formula  space group  system  method  remark  formation energy [eV]
YbCuSb  P6₃/mmc  neutral Cu monovacancy, 24-atom cell, from the pure elements  HSE  doubtful: it includes the strain energy of another functional's geometry  0.39